Computed values

PBEsol run on monoclinic Sr2Ba3CdPb2Te8 in C2/m, no. 12 (remark: doubtful) finished: hole mass (harmonic mean over directions) = 0.399 m_e
HSE06 run on orthorhombic Fr2Cs2CuBr3 in Cmmm, no. 65 finished: hole mass (harmonic mean over directions) = 1.865 m_e, energy of mixing from Fr4CuBr3 and Cs4CuBr3 in the Cmmm structure = -0.121 meV/atom
PBEsol run on tetragonal MgMoO4 in P4/nbm, no. 125 finished: hole mass (harmonic mean over directions) = 2.632 m_e
r2SCAN+D3(BJ)-ATM run on monoclinic Li6Ac2As3P in Cm, no. 8 finished: hole mass (harmonic mean over directions) = 0.390 m_e, energy of mixing from Li3AcP2 and Li3AcAs2 in the P-3m1 structure = 1.858 meV/atom
r2SCAN run on orthorhombic Zn2Cd2STe3 in Cmm2, no. 35 finished: hole mass (harmonic mean over directions) = 0.243 m_e, energy of mixing from Cd4STe3 and Zn4STe3 in the P-43m structure = 12.81 meV/atom
BEEF-vdW run on cubic Rb2MgCdF6 in Fm-3m, no. 225 (remark: doubtful) finished: hole mass (harmonic mean over directions) = 2.764 m_e
GAM run on Sc2AlInN4 in Pm finished: hole mass (harmonic mean over directions) = 2.391 m_e, shear modulus (Hill average) = 58.23 GPa, Young's modulus (Hill average) = 152.7 GPa, highest zone-centre vibration of the computed cell = 637.6 cm⁻¹, Poisson's ratio (Hill average) = 0.311, longitudinal speed of sound in a polycrystal = 7.067 km/s
rVV10 run on monoclinic PdTeO3 in P21/m, no. 11, 2D sheet, 1-layer slab finished: hole mass (harmonic mean over directions) = 1.944 m_e